First-principles data

Q: What does r2SCAN meta-GGA give for Fe2Ga3N5 (Cmc21, orthorhombic)?
A: The largest local moment is 3.44 Bohr magnetons, the saturation magnetic polarisation Js is 0.00 T and the E(lowest non-FM order) − E(FM) is -396 meV per magnetic atom.

Q: What does r2SCAN meta-GGA give for K5Ba3O3 (P4/nmm, tetragonal) (remark: the magnetic order is undecided)?
A: The largest local moment is 0.02 Bohr magnetons, the saturation magnetic polarisation Js is 0.01 T and the absolute spin polarisation at the Fermi level is 2 %.